Simulation summary

formula; space group; system; method; remark; result
initially bare Mo(100), after adsorbing 15.2 Br per nm²; -; reaction 1/2 Br2(g) → Br(surface), 0.79 nm² cell; r2SCAN+rVV10; "this method missed its lab check; a rebuilt layer, which a real surface needn't reach; r2SCAN+rVV10's magnetism here may be an artefact"; "average reaction energy from zero to this coverage -1.96 eV; average reaction energy from 10.1 per nm² to this coverage -0.60 eV"
uncovered, distorted (100) face of TaN in its cubic phase; -; "C atom (in CH3O; bonded to 3 H and O) of reacted SiMe3(OMe) (split into C3H9Si (on N) and CH3O (on Ta)), coverage 0.65 per nm²"; PBEsol ΔSCF on r2SCAN+rVV10 geometries; "its lab check passed, but had no case like this; the thin slab distorts; the surface is metastable, as it has a lower form; the slab is probably too thin, so it may be 0.4 eV off; other products may be lower"; C 1s binding energy (referenced to the Fermi level, calibrated to one measured line) 286.55 eV
Ag substituting for Al at the (112)[1-10] symmetric tilt grain boundary in θ-CuAl2; -; one solute atom per 0.83 nm²; DFT (PBEsol); "not checked against measurements; the fracture surfaces are metastable"; solute-induced change in the work of separation per solute atom in the Rice-Wang model, solute staying where cleavage leaves it (negative = embrittling) 0.25 eV
amorphous In-Ga-O with In:Ga = 2:1; -; "O atom (bonded to 2 In and 2 Ga; 3.51 Å from the defect) at an O vacancy (charge +2; the missing O was bonded to 4 In; nearest metals In at 2.2 Å, In at 2.4 Å, In at 2.6 Å, In at 2.7 Å and In at 3.5 Å)"; DFT (r2SCAN); "not checked against measurements; a learned potential made the glass; without the cell's charged background, about 0.2 eV higher per unit of positive charge; with the core hole its sign may differ"; "initial-state oxygen 1s core-electron binding energy minus its mean value in the film without defects 0.40 eV; initial-state O 1s core-level shift (CLS) from the same atom's binding energy in the pristine structure 0.01 eV"
hafnium(IV) carbide (HfC); Fm-3m; Si diffusing by the vacancy mechanism, on Hf's site, paired with a vacancy of Hf; RPBE on r2SCAN geometries; "not checked against measurements; a lower path may be missing; activation energies built on it missed their lab check"; "barrier to long-range 3D migration 4.10 eV; highest transition-state energy among the impurity hops, referenced to the ground-state impurity–vacancy complex 2.10 eV"
A-lanthanum sesquioxide; -; vacant La site paired with La-site Hf, charge +1, spin 1/2, about C1 symmetry, nucleus: Hf with 6 O at 2.09 to 2.17 Å, part of the defect, 3.99 Å from the atom with the most spin; PBEsol on HSE06 geometries; a lower, rearranged state exists; spin density integrated over the atom's Voronoi cell 0.000 electrons
gas-phase protolysis Cu(acac)2 + HN(CH3)2 → Cu(N(CH3)2)(acac) + Hacac; -; Hacac: acetylacetone (enol), acac: acetylacetonate; PBE0-D3(BJ)//ωB97X-D3(BJ); the same calculation in ωB97M-V missed its lab check on transition metals' reaction enthalpies; enthalpy of reaction at 298 K 80.3 kJ mol⁻¹
aqueous species Au(C2H2N3)2⁻; -; "linear, singlet, ligand bound by 2 ring N; ligand, in any protonation state: 1,2,4-triazole"; ωB97M-V/SMD//B3LYP-D4 with no outer waters; -; "E(HOMO) -9.151 eV; lowest virtual orbital energy ε_L (possibly a diffuse state) 1.335 eV; implicit-solvent free energy of solvation -212.4 kJ mol⁻¹; magnitude of the dipole moment with the center of mass as origin 1.69 D"
interstitial H at the interfaces of Si3N4 on both polar surfaces of GaN; -; 1.0 Å into the amorphous Si3N4 from interface 1, the Ga face, (0001), of GaN against Si3N4, bonded to 1 N at charge +1, bonded to 1 Si at charge -1; hybrid DFT (HSE06); "one site in one model; one charge is only metastable; the defect moves or rebonds away from this site; this method missed its lab check; includes rebonding"; "trap energy E_T − E_v in GaN band-edge reference, vertical transition 0 → +1 1.55 eV; Franck-Condon shift in the final state of the 0 → +1 charge transition 2.87 eV; offset ΔQ of the potential energy minima in the configuration coordinate diagram, +1/0 3.3 amu^½ Å"
hafnon (hafnium(IV) silicate); -; Si-site P paired with Si-site B, charge -1, spin 1/2, about C1 symmetry, nucleus: Si with 4 O at 1.62 to 1.63 Å, 5.49 Å from the atom with the most spin; hybrid DFT (HSE06); "this charge is never the stable one; the isotropic part lacks core polarization"; "isotropic part of the ²⁹Si hyperfine tensor -1.71 MHz; b(²⁹Si) (A∥ = a + 2b) -0.21 MHz"
reaction Si2H6* → SiH3SiH2* + H* on Si-terminated IrSi(011) (axes b < a < c) precovered with 2.5 CH2CHCH2 per nm²; -; 1.57 nm² cell; harmonic transition-state theory on optB88-vdW//rev-vdW-DF2; "the same calculation in rev-vdW-DF2 missed its lab check on clean surfaces' barriers; it may split as it lands; the saddle has no imaginary mode on a rigid slab; the saddle is mainly another motion than the bond's breaking"; "log10 of the forward rate constant in s⁻¹ at 200 °C 10.0; log10 of the forward rate constant in s⁻¹ at 300 °C 10.2; log10 of the forward rate constant in s⁻¹ at 400 °C 10.4"
alpha-quartz silicon(IV) oxide; P3_221; Si-site Hf paired with O-site F, net spin 1 μB at charge 0 and 0 μB at charge -1, in a metastable form at charge -1; hybrid DFT (HSE06); "it has rearranged away from the named sites; one charge is never the lowest (negative U); one vibration describes it poorly; such barriers missed their lab check, and real ones can be far lower"; "classical thermal barrier for electron capture from the 1D configuration-coordinate model, starting charge state 0 0.20 eV; Marcus-theory energy barrier to electron capture, initial charge 0 0.20 eV; classical hole-capture energy barrier from the crossing of the configuration-coordinate curves, initial charge -1 1.99 eV; Marcus barrier for hole capture in charge state -1 0.93 eV"
amorphous In-Ga-Zn oxide (In:Ga:Zn = 4:1:1); -; O atom (bonded to 2 In and 2 Ga at 1.89 to 2.61 Å), defect-free, quenched sample 7; r2SCAN with semicore states; "such values missed their lab check; a learned potential made the glass"; NQCC C_Q for ¹⁷O 4.59 MHz
H_ad–Co_Mo complex, free-standing 2H-phase MoS2 single layer; -; -; hybrid DFT (HSE06); such values missed their lab check; "trap level E_t − E_v (0/−) 1.51 eV; trap depth E_c − E_t (0/−) 0.71 eV; Fermi-level position of the 0/-1 charge-state transition, with the vacuum level as zero -4.86 eV; trap level E_t − E_v (−/2−) 2.45 eV; trap depth E_c − E_t (−/2−) -0.23 eV; Fermi-level position of the -1/-2 charge-state transition, with the vacuum level as zero -3.93 eV"
the reaction Al(CH3)* → Al* + CH3* on Pt(111); -; -; harmonic transition-state theory on optB88-vdW//rev-vdW-DF2; "the same calculation in rev-vdW-DF2 missed its lab check on barriers; a much lower path may exist"; "log10 of the forward rate constant in s⁻¹ at 200 °C -0.7; log10 of the forward rate constant in s⁻¹ at 300 °C 1.5; log10 of the forward rate constant in s⁻¹ at 400 °C 3.0; log₁₀(k_−1/s⁻¹), reverse step, per site with θ = 1 for each reacting adsorbate, T = 300 °C 7.1"
Ru(10-10) + 6.5 Cl nm⁻² (terrace); -; etch step *RuOCl + *Cl → RuOCl2(g) (the Ru is an adatom, and takes Cl from the terrace), 0.92 nm² cell; r2SCAN+rVV10; "r2SCAN+rVV10's magnetism here may be an artefact; the saddle may be that of another motion"; "Ru-Cl separation at the saddle point (bond formed in the reaction) 2.65 Å; Ru-Cl interatomic distance at the saddle point, shorter of two bonds the reaction breaks 2.64 Å; r‡(Ru-Cl), longer of two cleaved bonds 3.43 Å; ν_imag of the transition state (lower bound) 167 cm-1"
pristine Ir(111); -; C atom (bonded to 3 C, and to Ir of the surface) of intact adsorbed (1,3-cyclohexadiene)(methylcyclopentadienyl)iridium, coverage 0.98 per nm²; RPBE ΔSCF on r2SCAN+rVV10 geometries; "not checked against measurements; partly dissociated, with a bond stretched by over 18%"; core-level C 1s binding-energy shift (relative to C bonded to 3 C and Ir in gaseous Ir(MeCp)(chd), after adding the adsorbate-free surface's work function) -0.88 eV
cubic Y2O3; Ia-3; Ge on Y's site next to N on O's site, charge +1, spin 1/2, on the Y site with 6 O at a mean 2.28 Å, about C1 symmetry, nucleus: O with 3 Y at 2.18 to 2.22 Å, 2.75 Å from the atom with the most spin; hybrid DFT (HSE06); -; local p-channel spin population (PAW-sphere projection) 0.064 electrons
Cu; Fm-3m; Br trapped at a vacancy, Br next to 12 Cu, including the vacancy's formation, Br taken from Br2 gas; r2SCAN+rVV10 on rescaled r2SCAN geometries; not checked against measurements; "solution energy without ZPE correction 2.12 eV; solution energy including r2SCAN zero-point energy 2.13 eV"
4H-carborundum; -; vacant C site paired with C-site N, on the hexagonal site of C and the quasi-cubic site of C, net spin 1 μB at charge +2 and 0 μB at charge +1; HISS; "a lower electronic state was found; the pair isn't bound at some charges; such values missed their lab check"; free-to-bound emission linewidth at 0 K (hole capture in charge state +1) 0.43 eV
hydroxyl-covered wurtzite-type ZnO(0001) with 5.6 bridged OH groups per nm²; -; "band of the bend of OH bonded to three Zn (mixed with the bend of OH bonded to Mo and Zn; Mo-O stretch of OH bonded to Mo and Zn; the lower in wavenumber of 2 such; one mode per cell) at the reacting site after the step O-H* + MoO2Cl2 → O-MoO2Cl* + HCl, 1.1 nm² cell"; rev-vdW-DF2; "such values missed their lab check in r2SCAN+rVV10; the slab has an unscreened polarization field; the product may have lower forms"; harmonic frequency 491 cm-1
*CCCHO → *CCCO + *H over Rh(100); -; -; rev-vdW-DF2; this method missed its lab check; forward activation barrier from the adsorbed reactant 0.97 eV
amorphous In-Ga-O with In:Ga = 1:5; -; "H atom (neighbours Ga at 1.61 Å (which has 5 O); nearest O at 2.61 and 2.73 Å) at an O vacancy holding one H (charge 0; as H on metal; the missing O was bonded to 3 Ga; nearest metals Ga at 2.1 Å, Ga at 2.3 Å, Ga at 2.5 Å, Ga at 3.2 Å and In at 3.4 Å)"; HSE06 on r2SCAN geometries; "a learned potential made the glass; this form is never the stable one in HSE06"; s-channel spin population in the atom's projector augmented-wave sphere 0.001 electrons
an O vacancy near the interface of Al2O3 on As-terminated GaAs(001); -; 4.0 Å into the amorphous Al2O3 from interface 1, the upper As-terminated (001) face of GaAs against Al2O3, at a site bonded to 3 Al; hybrid DFT (HSE06); "one site in one model; not converged with the cell's size; a lower structure may be missing; this method missed its lab check"; "+2/0 CTL relative to the GaAs VBM 0.14 eV; energy from the +2/0 defect transition level up to the GaAs CBM 1.11 eV; (+2/0) charge transition level above the VBM of amorphous Al2O3 4.06 eV; trap depth below the conduction band of amorphous Al2O3, +2/0 transition 1.38 eV"
monoclinic hafnium(IV) oxide; P2_1/c; Hf-site Sc paired with Hf-site Nb, charge -1, spin 1/2, about C1 symmetry, nucleus: Hf with 7 O at 2.05 to 2.26 Å, 3.29 Å from the atom with the most spin; DD-PBE0 on HSE06 geometries; "hardly checked against measurements for such a metal; the isotropic part lacks core polarization"; "A_iso(¹⁷⁷Hf) 8.10 MHz; ¹⁷⁷Hf anisotropic hyperfine parameter b (A∥ = a + 2b) 0.30 MHz"
initially clean Si(100)-p(2×2) with buckled dimers after adsorption of 6.8 S atoms per nm²; -; 1.18 nm² cell; r2SCAN+rVV10; a rebuilt layer, which a real surface needn't reach; "mean Bader charge of added S bonded to 2 Si -1.29 e; d(S-Si), mean for added S bonded to 2 Si 2.186 Å"
periclase (magnesium monoxide); -; Mg-site Nb, charge +3, atom: Mg with 6 O at 2.02 to 2.19 Å, 3.1 Å from the defect; PBEsol ΔSCF on r2SCAN geometries; "such values missed their lab check, which had only other elements; the frozen core may make Mg's shifts 10 to 20% too large"; ΔE_B(Mg 2p) relative to the perfect crystal 1.27 eV
Hf(HI)NI2* dissociation into HfNI2* and HI* on the Hf/N-terminated HfN(100) surface; -; -; optB88-vdW//rev-vdW-DF2; "the same calculation in rev-vdW-DF2 missed its lab check; freeing the products takes more than this barrier; a reactant or product has no intact minimum"; forward activation barrier from the adsorbed reactant 0.16 eV
indium metal (In); I4/mmm; body-centred tetragonal structure, in shear on (011) along [100], other stresses relaxed; DFT (r2SCAN); in r2SCAN the structure is unstable, or nearly so, even before it's strained; "strain energy at 1.4% shear strain 0.1 meV atom⁻¹; strain energy at 3.5% shear strain 0.6 meV atom⁻¹; strain energy at 5.2% shear strain 1.3 meV atom⁻¹; strain energy at 6.1% shear strain 1.7 meV atom⁻¹; strain energy at 7% shear strain 2.1 meV atom⁻¹; strain energy at 7.4% shear strain 2.3 meV atom⁻¹"
reduced-density amorphous InGaZnO4 (ρ = 5.53 g cm⁻³); -; "O atom (bonded to 2 In and 1 Ga; 3.78 Å from the defect) at an O vacancy with one H 2.5 Å away (charge -1; as H on metal; the missing O was bonded to 4 In; the metals nearest to the vacant site are In at 1.9 Å, In at 2.0 Å, In at 2.5 Å, In at 2.7 Å and Ga at 3.6 Å)"; DFT (r2SCAN); "such values missed their lab check; a learned potential made the glass; metals trap two of the electrons, and in HSE06 such forms are almost never as stable as charge +1; includes a lasting rearrangement of the glass"; "NQCC C_Q for ¹⁷O 5.09 MHz; η (EFG) 0.19"
Ti replacing Al in amorphous Al2O3 between ruthenium (0001) electrodes; -; 2.3 Å from the electrode's outer plane at interface 1, at a site bonded to 3 O + 2 Ru, 10.5×10¹³ per cm²; DFT (r2SCAN); one site in one model; "number of electrons transferred from the defect to the electrode (Bader) 0.09; d(Ti–O), shortest bond of the Ti atom 1.840 Å; charge state of the Ti atom by Bader charge partitioning 1.88 e"
Ga on Si's site near the interface of SiO2 on the polar faces of Al0.25Ga0.75N; -; 5.8 Å into the amorphous SiO2 from interface 2, the N face, (000-1), of Al0.25Ga0.75N against SiO2, at a site bonded to 4 O; hybrid DFT (HSE06); "one site in one model; includes a wider rearrangement of the stack; involves a charge at which the stack's own anions bond to each other; this method missed its lab check"; defect effective U parameter centered on charge state 0 -0.20 eV